Computed values

Task: estimate the SevenNet-0+D3(BJ) (machine-learned potential) result for Cl3 F5 I3 Sb1 in P1 (remark: doubtful: the cell and its end members may not have kept one structure).
Answer: ΔE_mix vs. P-1 SbI3Cl8 and P-1 SbI3F8 55.96 meV atom⁻¹